According to ωB97M-V/SMD//B3LYP-D4 with 12 explicit outer waters and a learned potential's vibrations, the aqueous conversion of [Cu(H2PO2)(H2O)2] (T-shaped, singlet, ligand bound by 1 O) to [Cu(H2PO2)(H2O)] (linear, singlet, ligand bound by 1 O) (balanced by liquid water; ligand, in any protonation state: hypophosphite) (remark: not checked against measurements; unsure by about 10 kJ/mol) has a standard Gibbs energy change at 25 °C of 1.0 kJ/mol.